DFT results

formula	symmetry	system	functional	remark	emission linewidth at 300 K for hole capture by the -2 charge state [eV]
rutile HfO₂	#136	Zr substitutional on Hf	r²SCAN with HSE06 band edges	further charges may be stable	0.64